Calculations on NH adsorbed on bare W(110) (coverage 0.88 per nm², intact) with rev-vdW-DF2 yield a shortest N_ads–W_surf bond distance of 2.11 Å.